formula & symmetry & method & result \\
\hline
CaAu2 & Imma, #74 & r²SCAN & DOS at the Fermi level (SOC included) 0.31 per eV per atom \\
Cs2MgTiS4 & Fddd, #70 & r²SCAN+rVV10 shifted to the HSE06 gap & photon energy hν at the 1 per micron onset of direct absorption 3.63 eV; computed absorption threshold measured from the band-gap energy 0.34 eV; photon energy hν at the 10 per micron onset of direct absorption 3.78 eV; α_dir(589 nm) 0.00 per μm; photovoltaic efficiency limit of a 0.5 μm film from direct optical transitions 1.1 % \\
K6BaBr8 & Fm-3m, #225 & r²SCAN+rVV10 & energy separation between the two highest valence bands 0.00 eV \\
ScMgRh & I4mm, #107 & r²SCAN & plasma energy ħω_p 1.78 eV; rms electron group velocity at EF 3.52 ×10⁵ m/s; ρλ 59.3 ×10⁻¹⁶ Ω m²; smallest principal plasma frequency 1.60 eV; maximum plasma frequency 2.10 eV; resistivity–mean free path product along the best axis 43.6 ×10⁻¹⁶ Ω m² \\